DFT results

We ran r²SCAN on the (001) surface of Zr5Se4 (I4/m) (5.4 Å film) and found that its work function is 3.4 eV.
We ran r²SCAN on a (110) slab of orthorhombic ruthenium diboride (4.9 Å film) and found that its work function is 5.3 eV.
We ran r²SCAN on a (010) slab of Mg5VRh6 (Cmmm, #65) (6.5 Å film) and found that its work function is 4.2 eV.
When a film, in (101) orientation, of Fe4CoSi (about 11 Å thick (on the ordered crystal's own axes)) is calculated with PBEsol, the work function is 4.2 eV.
We ran r²SCAN on a (10-10) slab of TiRuP (P-62m, #189) (21.5 Å film) and found that its work function is 3.9 eV.
When the (0001) surface of MnNi3 (R-3m) (10.1 Å film) is calculated with r²SCAN, the work function is 4.6 eV.
When a (10-10) slab of CaBi (P63/mmc, #194) (8.4 Å film) is calculated with PBEsol (remark: doubtful), the work function is 2.8 eV.
When the (0001) surface of IrAl3 (P63/mmc) (7.7 Å film) is calculated with r²SCAN+rVV10, the work function is 3.6 eV.
When the (100) surface of Zr3SnN (Cmcm) (5.1 Å film) is calculated with r²SCAN+rVV10, the work function is 3.5 eV.
We ran N12 on a (100) slab of Ag5Cu2 (C2/m, #12) (4.7 Å film) and found that its work function is 4.0 eV.
We ran r²SCAN+SOC on a (111) slab of Rb2NbCl6 (Fm-3m, #225) (17.2 Å film) and found that its work function is 4.0 eV.
When a (100) slab of IrPt2B2 (C2/m, #12) (12.1 Å film) is calculated with SCAN+rVV10, the work function is 5.4 eV.
When a (101) slab of Ta3B2 (P4/mbm, #127) (7.2 Å film) is calculated with HSE06, the work function is 3.8 eV.
We ran PBEsol on a (11-20) slab of Ti4NiGaN2 (P-6m2, #187) (7.4 Å film) and found that its work function is 3.3 eV.
We ran r²SCAN+D3(BJ) on the (11-20) surface of GeC (P-6m2) (4.8 Å film) and found that its work function is 4.8 eV.
When a (11-20) slab of Pt2Cu3Al2 (R3m, #160) (4.1 Å film) is calculated with LDA, the work function is 4.7 eV.